Simulation summary

Formula	Space group	Functional	ρ [g cm⁻³]	Energy above the convex hull of competing phases [meV atom⁻¹]	Cohesive energy per atom [eV per atom]	Density of states at the Fermi level [per eV per atom]
Hf₃CsN₄	No. 194	r²SCAN	10.50	87	6.42	0.18